Calculated properties

According to r2SCAN+rVV10, HgLiI (space group #63) has a quadrupole coupling size (Hg) of 117 MHz and a highest NQR line (Hg) of 65.8 MHz. According to r2SCAN with HSE06 band edges, Gd incorporated on the Ca sublattice in calcium thiogallate (space group #70) (site 8a at 0.12 0.12 0.12) (remark: 4f levels left out) has a transition level below conduction band (+1/0) of 0.76 eV and a transition level below conduction band (0/-1) of 0.35 eV. According to r²SCAN, IrFeCaC2 (space group #8) has a field gradient Vzz (Ir) of 22.1 ×10²¹ V/m², a field gradient's asymmetry (Ir) of 0.46, a quadrupole coupling size (Ir) of 436 MHz and a highest NQR line (Ir) of 226 MHz. At the r²SCAN level, AuSrF6 (space group #12) shows a field gradient Vzz (Au) of 21.2 ×10²¹ V/m² and a field gradient's asymmetry (Au) of 0.43. At the r²SCAN level, ThMgIr4 (space group F-43m) shows a field gradient Vzz (Ir) of -22.5 ×10²¹ V/m², a field gradient's asymmetry (Ir) of 0.00, a quadrupole coupling size (Ir) of 444 MHz and a highest NQR line (Ir) of 222 MHz. At the r²SCAN level, RbNiVS3 (space group P21/m) shows a mean spins by Hirshfeld partitioning (V) of 1.50 μB. At the r²SCAN level, Hf5TiFe4 (space group P4/mmm) shows a states at the Fermi level per eV per atom of its element (Hf 5d) of 0.25, a states at the Fermi level per eV per atom of its element (Ti 3d) of 0.44 and a states at the Fermi level per eV per atom of its element (Fe 3d) of 0.36. According to r2SCAN + spin-orbit coupling, Ni6GaAl (space group P4/mmm) has a magnetic anisotropy constant of -0.0076 MJ/m³ and a magnetic anisotropy energy of -0.0007 meV per magnetic atom. According to r²SCAN, a film of MoN on GaP (110) has an interface energy of 0.59 J/m². According to HSE, a H interstitial in GST124 (space group #160) (remark: further charges may be stable) has a transition level above valence band (+1/-1) of 0.10 eV and a transition level below conduction band (+1/-1) of 0.30 eV. At the r²SCAN level, In3IrSr3Ge2 (space group #189) shows a quadrupole coupling size (Ir) of 208 MHz and a highest NQR line (Ir) of 104 MHz. According to r²SCAN, Ir2VNb (space group #123) has a field gradient Vzz (Ir) of 7.41 ×10²¹ V/m², a field gradient's asymmetry (Ir) of 0.07, a quadrupole coupling size (Ir) of 146 MHz and a highest NQR line (Ir) of 73.1 MHz. At the DD-RSH-CAM level, a Sb vacancy in ZnSr2SbP (space group #11) (remark: further charges may be stable) shows a transition level above valence band (+1/0) of 1.10 eV and a transition level below conduction band (+1/0) of 0.03 eV. According to r²SCAN, Au2Ag3Sr3 (space group #63) has a field gradient Vzz (Au) of 15.8 ×10²¹ V/m², a field gradient's asymmetry (Au) of 0.14, a quadrupole coupling size (Au) of 209 MHz and a highest NQR line (Au) of 105 MHz. According to r²SCAN, AuTiSi (space group #62) has a quadrupole coupling size (Au) of 118 MHz and a highest NQR line (Au) of 65.9 MHz. At the r2SCAN with HSE06 band edges level, Mn incorporated on the Zn sublattice in ZnCa2N2 (space group #139) (in the growth that favours it most) (remark: further charges may be stable) shows a formation energy with Fermi level in mid gap of 0.93 eV. According to r2SCAN + spin-orbit coupling, InGdTeSe (space group #160) has a magnetic anisotropy constant of 0.088 MJ/m³ and a magnetic anisotropy energy of 0.068 meV per magnetic atom. At the r²SCAN level, HgLi4As2 (space group #166) shows a field gradient Vzz (Hg) of -73.5 ×10²¹ V/m², a field gradient's asymmetry (Hg) of 0.00, a quadrupole coupling size (Hg) of 688 MHz and a highest NQR line (Hg) of 344 MHz. At the r2SCAN with HSE06 band edges level, the vanadium self-interstitial in tetragonal scheelite bismuth orthovanadate (space group #88) shows a transition level below conduction band (+1/0) of 0.60 eV. At the r2SCAN+rVV10 level, Ccce AuSn4(001) on P-62m TaN(10-10) shows a work of separation of 2.29 J/m², a shortest distance across of 2.28 Å and a contact potential of -0.33 eV. According to r2SCAN + spin-orbit coupling, ZnAu8Mn2 (space group #12) has an orbital moments (spins along b, Mn) of -0.002 μB and an orbital moments (spins along [−0.43 0 1], Mn) of -0.003 μB. At the r²SCAN level, UNi2Cs2S4 (space group #12) shows a quadrupole coupling size (Ni) of 11.3 MHz and a highest NQR line (Ni) of 5.86 MHz. According to r2SCAN with HSE06 band edges, a Ti antisite on the Hf site in ordered Hf0.5Ti0.5O2 (space group #2) has a transition level above valence band (+3/+2) of 0.59 eV, a transition level below conduction band (+3/+2) of 4.33 eV, a transition level above valence band (+2/0) of 0.94 eV, a transition level below conduction band (+2/0) of 3.98 eV, a transition level above valence band (0/-1) of 4.01 eV and a transition level below conduction band (0/-1) of 0.90 eV. At the r²SCAN level, SrLa2Zn (space group P4mm) shows a field gradient Vzz (Sr) of -3.23 ×10²¹ V/m², a field gradient's asymmetry (Sr) of 0.16, a quadrupole coupling size (Sr) of 23.8 MHz, a highest NQR line (Sr) of 3.97 MHz, a field gradient Vzz (Zn) of -0.84 ×10²¹ V/m² and a field gradient's asymmetry (Zn) of 0.12. At the r2SCAN+rVV10 level, ordered Cs0.5Li0.5Te (space group #122) shows an energy above hull of 83 meV/atom. At the r²SCAN level, the 197Au Mössbauer effect in Au3Lu3Sb4 (space group #220) shows a quadrupole splitting (Au) of 0.22 mm/s, a field gradient Vzz (Au) of 2.04 ×10²¹ V/m² and a field gradient's asymmetry (Au) of 0.00. At the r²SCAN level, the 193Ir Mössbauer effect in Ag2IrLa8 (space group #12) shows a quadrupole splitting (Ir) of 1.58 mm/s, a field gradient Vzz (Ir) of 9.70 ×10²¹ V/m² and a field gradient's asymmetry (Ir) of 0.60. At the r²SCAN level, Ga4PtBa4 (space group #137) shows a field gradient Vzz (Pt) of -45.9 ×10²¹ V/m² and a field gradient's asymmetry (Pt) of 0.00. According to r²SCAN, OsPa2Si2 (space group #71) has a field gradient Vzz (Os) of 9.91 ×10²¹ V/m², a field gradient's asymmetry (Os) of 0.48, a quadrupole coupling size (Os) of 206 MHz and a highest NQR line (Os) of 107 MHz. At the r²SCAN level, the 197Au Mössbauer effect in Au2Sc5 (space group #72) shows a quadrupole splitting (Au) of 1.75 mm/s, a field gradient Vzz (Au) of 15.5 ×10²¹ V/m² and a field gradient's asymmetry (Au) of 0.62. At the r2SCAN+U level, Eu2RbCl6 (space group #162) shows a spin wave stiffness of 2.7 meV Å² and an exchange stiffness of 0.05 pJ/m. According to r²SCAN, the 197Au Mössbauer effect in AuIrCa2N (space group #123) has a quadrupole splitting (Au) of -0.47 mm/s, a field gradient Vzz (Au) of -4.46 ×10²¹ V/m² and a field gradient's asymmetry (Au) of 0.00.